Computed values

[DFT-r2SCAN] AcAgMo2O8 (P-3m1, No. 164): 4d-projected electron count per Mo site in the occupied bands = 3.4, VBM-referenced center of mass of the occupied Mo 4d partial DOS = -4.14 eV, 2p-projected electron count per O site in the occupied bands = 4.7, VBM-referenced center of mass of the occupied O 2p partial DOS = -2.49 eV